DFT-PBEsol run on Mo1 Ni3 (space group Pmmm, #47) finished: bulk modulus = 249 GPa
DFT-PBEsol run on Zn2CdTe3 (space group Cmc21) finished: bulk modulus = 47 GPa
PET-OMat-S (machine-learned potential) run on Al1 C2 Ti2 V1 (space group P6₃mc, #186) finished: bulk modulus = 163 GPa
SevenNet-l3i5 (machine-learned potential) run on CdZn4Se4Te (space group R3m) finished: bulk modulus = 50 GPa
DFT-PBEsol run on Co1 Cu1 Ga2 Ni1 (space group P3m1, #156) finished: bulk modulus = 154 GPa
DFT-PBEsol run on BeHgCdTe3 (space group Imm2) finished: bulk modulus = 47 GPa
rVV10 run on Se2 Te2 V1 W1 (space group P3m1, #156) finished: bulk modulus = 42 GPa
MACE-MPA-0 (machine-learned potential) run on Cd2 O6 P1 Y1 (space group R3̄, #148) finished: bulk modulus = 156 GPa
HISS run on C6 Si5 W1 (space group P3m1, #156) finished: bulk modulus = 251 GPa
DFT-PBEsol run on Hg2 S1 Se1 (space group Pmc2₁, #26) finished: bulk modulus = 55 GPa
DFT-PBEsol run on Al3 Ga2 Ta1 (space group P4̄m2, #115) finished: bulk modulus = 103 GPa
DFT-PBEsol run on Al1 As4 Ga2 Y1 (space group I4̄2m, #121) finished: bulk modulus = 62 GPa